DFT results

## the aqueous conversion of [Sc(NO3)(OH)(H2O)4]⁺ (distorted pentagonal bipyramidal, singlet, ligand bound by 2 O) to [Sc(NO3)(OH)(H2O)5]⁺ (dodecahedral, singlet, ligand bound by 2 O), balanced by liquid water; ligand, in any protonation state: nitrate
LC-ωPBE-D3(BJ)/SMD//B3LYP-D4 with no outer waters results
remark: not checked against measurements
standard free energy change ΔG° at 25 °C: 22.7 kJ/mol

## a single Ni adatom at an A step (with a square microfacet) of Ir(111)
transition-state theory on PBEsol with r²SCAN+rVV10's prefactor results
remark: the same calculation in r2SCAN+rVV10 missed its lab check on barriers; functionals disagree on its spin
terrace diffusion hop rate per path at 25 °C: 7.3e+08 s⁻¹
terrace diffusion hop rate per path at 100 °C: 3.9e+09 s⁻¹
terrace diffusion hop rate per path at 250 °C: 2.6e+10 s⁻¹
terrace diffusion hop rate per path at 400 °C: 7.4e+10 s⁻¹

## cubic Sc2O3 in Ia-3, N on O's site, net spin 2 μB at charge +3 and 1 μB at charge +2
r²SCAN results
remark: one charge is never the lowest (negative U); such values missed their lab check
1D effective phonon energy ħΩ, charge +3, +3/+2 CCD: 49 meV
relaxation energy in charge state +2, from the equilibrium geometry of charge state +3: 1.21 eV
HR factor, q = +2, starting at the q = +3 geometry: 22
1D effective phonon energy ħΩ, charge +2, +3/+2 CCD: 50 meV
emission linewidth at 0 K for electron capture by the +3 charge state: 0.63 eV

## molybdenum monophosphide in P-6m2, no. 187, vacancy-mediated migration of Ge, Mo-site species + V_Mo pair, chemical-potential range cut off by elemental precipitation or spontaneous vacancies, stability against other compounds not imposed
RPBE on r²SCAN geometries results
remark: the same calculation in r2SCAN missed its lab check; a structure wasn't relaxed in its final electronic state; an upper bound; diffusion in real samples may be far faster
Q with thermal equilibrium vacancies (Mo-rich limit): 5.44 eV
Q with thermal equilibrium vacancies (P-rich limit): 4.18 eV